crystal & symmetry & method & total magnetic moment per atom [μ_B/atom] \\
\hline
titanium manganese cobalt germanide (Ti$_3$Mn$_4$Co$_5$Ge$_4$) & #160 & DFT (r2SCAN) & 0.31 \\